DFT results

At the DD-PBE0 on HSE06 geometries level, the V(Ga)-N(As) complex in cubic GaAs (charge q = -1, electron spin 1, symmetry ≈ Cs) shows a total spin-up minus spin-down population of the As atoms of 1.66 electrons, a total spin-up minus spin-down population of the Ga atoms of 0.32 electrons and a total spin-up minus spin-down population of the N atoms of 0.03 electrons.